First-principles data

At the SOGGA11 level, intermetallic MoWRu₄Ni₄ (space group Amm2, No. 38) shows a volume of 13.3 Å³/atom.

At the SevenNet-l3i5 (machine-learned potential) level, SrLa₂S₂F₄ (space group I4/mmm, No. 139) shows a volume of 18.3 Å³/atom.